Formula	Case	Functional	Remark	Result
the reaction BHF2* → BF2* + H* on Mo(111)	-	RPBE//rev-vdW-DF2	not checked against measurements	surface reaction energy ΔE, each adsorbate in its own cell -0.12 eV
bare Ru(0001)	reaction AlEt3 → AlEt2* + Et* (AlEt3 = triethylaluminium), 1.01 nm² cell	r2SCAN+rVV10	not checked against measurements; other bonds change too	energy change from isolated reactants to adsorbed products, surface annealed -3.29 eV
methylated amorphous SiO2 (a model of SiOCH), with 2.8 Si-CH3 and 1.4 OH per nm²	reaction OH* + APTES → C9H22NO3Si* + H2O (APTES = (3-aminopropyl)triethoxysilane), 1.45 nm² cell	ωB97M-V//r2SCAN+rVV10	not checked against measurements; one patch of a glass that a learned potential made; the slab may have a lower form	ΔE, separated reactants → adsorbed products -0.60 eV; reaction energy from the separated reactants to the separated products -0.22 eV; reaction energy for desorption of the gaseous product 0.38 eV